Computed values

CuNaO2 [C2/m, #12]; r2SCAN; formation energy from the elements: -1.13 eV/atom
BiIPt [P4/nmm, #129]; r2SCAN+D4; formation energy from the elements: -0.27 eV/atom
CrB-type GeY; r2SCAN; formation energy from the elements: -0.98 eV/atom
Al3Fe2Li [Pmmm, #47]; r2SCAN; formation energy from the elements: -0.18 eV/atom
Br3Cl3In2Zr [R3, #146]; r2SCAN+rVV10; formation energy from the elements: -1.47 eV/atom
HgPd6Te2 [I4mm, #107]; r2SCAN; formation energy from the elements: -0.29 eV/atom
Cu2GeSr [R-3m, #166]; PBEsol; formation energy from the elements: -0.28 eV/atom
Sr5PdCd4 [P4/m]; PBEsol; formation energy from the elements: -0.34 eV/atom
TiSi [P-6m2]; r2SCAN; formation energy from the elements: -0.29 eV/atom [observed: TiSi (Pnma): formation enthalpy -164.6 kJ/mol (298 K)]
BiTe4Y [P4/nmm, #129]; r2SCAN+rVV10; formation energy from the elements: -0.75 eV/atom
CuZn3 [Pmm2, #25]; r2SCAN; formation energy from the elements: -0.07 eV/atom [observed: CuZn3 (phase not stated): formation enthalpy -33.5 kJ/mol (298 K)]
AuF2Li [R-3m, #166]; r2SCAN; formation energy from the elements: -1.99 eV/atom
KO2Tl [R-3m, #166]; r2SCAN; formation energy from the elements: -1.18 eV/atom
O6Rb2TiU [P4/nmm, #129]; r2SCAN; formation energy from the elements: -2.94 eV/atom
Ga4Ir4Sr3 [I-43m, #217]; PBEsol; formation energy from the elements: -0.53 eV/atom
MgNbPt [F-43m, #216]; PBE; formation energy from the elements: -0.28 eV/atom
CdPbBi2 [P4/mmm]; r2SCAN+rVV10; formation energy from the elements: 0.12 eV/atom
BrCd2Cl4Li [P3m1, #156]; r2SCAN+D4; formation energy from the elements: -1.49 eV/atom
BrINb2O4 [Pm, #6]; rev-vdW-DF2; formation energy from the elements: -2.18 eV/atom
Ba2O6PbTl [Fm-3m, #225]; PBEsol; formation energy from the elements: -1.55 eV/atom
RhSn2 [Cmce, #64]; r2SCAN; formation energy from the elements: -0.40 eV/atom
CsKS2Te [Cmc2_1, #36]; r2SCAN+rVV10; formation energy from the elements: -1.00 eV/atom
Ge2SeTe [P6_3mc, #186]; r2SCAN+rVV10; formation energy from the elements: -0.14 eV/atom
RbKTeO3 [P-3]; r2SCAN; formation energy from the elements: -1.63 eV/atom